Calculated properties

At the PET-OMat-S (machine-learned potential) level, Co3Cu3Sn2 intermetallic in Amm2 shows a formation energy of 0.08 eV atom⁻¹. According to LDA, Ba5AgZn4 in P4/mmm has a formation energy of -0.12 eV atom⁻¹. At the vdW-DF-cx level, InAl4N2P3 in R3m (remark: doubtful: it includes the strain energy of another functional's geometry) shows a formation energy of -0.56 eV atom⁻¹. At the r2SCAN+rVV10 level, TaMo2S3Se3 in Cm (remark: doubtful: it includes the strain energy of another functional's geometry) shows a formation energy of -0.97 eV atom⁻¹. According to RPA@r2SCAN, TiRuRhAl intermetallic in F-43m has a formation energy of -0.98 eV atom⁻¹. According to PBEsol, Mn5Mo2 intermetallic in I4/mmm (remark: doubtful) has a formation energy of 0.13 eV atom⁻¹. At the r2SCAN level, ordered Hf0.5Zr0.25Ti0.25N in Pmmm shows a formation energy of -1.89 eV atom⁻¹. According to HSE06, Ca3YTe4 (calcium yttrium telluride) in Cmmm has a formation energy of -1.74 eV atom⁻¹. At the PET-OMat-S (machine-learned potential) level, W2MoGe2Si4 in Fmm2 shows a formation energy of -0.23 eV atom⁻¹. At the PBEsol level, Ba2MgN6Ge6O6 in R-3 shows a formation energy of -1.11 eV atom⁻¹. According to PET-OMAD-S (machine-learned potential), Na2BeGeAs2 in P3m1 has a formation energy of -0.31 eV atom⁻¹. At the rev-vdW-DF2 level, Sn2C3 (tin carbide) in Imm2 shows a formation energy of 1.09 eV atom⁻¹. At the MACE-MPA-0 (machine-learned potential) level, Cs5AuO2Te in P4/mmm shows a formation energy of -1.10 eV atom⁻¹. At the PBEsol level, Li3MoO3F3 in R3 shows a formation energy of -2.56 eV atom⁻¹. According to PET-OMAD-S+D3(BJ) (machine-learned potential), HfSn3S6Se2 in P3m1 has a formation energy of -0.81 eV atom⁻¹. According to PBEsol, CaBi2SnO6 (calcium bismuth tin oxide) in R3 has a formation energy of -1.82 eV atom⁻¹. At the HSE06 level, InAl5As3Bi3 in P3m1 shows a formation energy of -0.23 eV atom⁻¹. According to HSE06, PtZn2Ag2 intermetallic in Cm has a formation energy of -0.25 eV atom⁻¹. According to r2SCAN+rVV10, CrSn2TaO8 in Immm has a formation energy of -2.38 eV atom⁻¹. According to r2SCAN, Cu2ZnSiSSe3 in P1 has a formation energy of -0.54 eV atom⁻¹. According to PET-OMAD-S (machine-learned potential), Cu3BiSe4 (copper bismuth selenide) in C2/m has a formation energy of -0.12 eV atom⁻¹. At the SevenNet-0 (machine-learned potential) level, SrB2O3F2 in P31m shows a formation energy of -2.97 eV atom⁻¹. At the r2SCAN level, zinc-blende TaC shows a formation energy of -0.25 eV atom⁻¹. In the lab, TaC (Fm-3m) shows a formation enthalpy of -34.3 kcal/mol (298 K). According to BEEF-vdW, Ni3Cd intermetallic in I4/mmm (remark: doubtful: it includes the strain energy of another functional's geometry) has a formation energy of 0.15 eV atom⁻¹.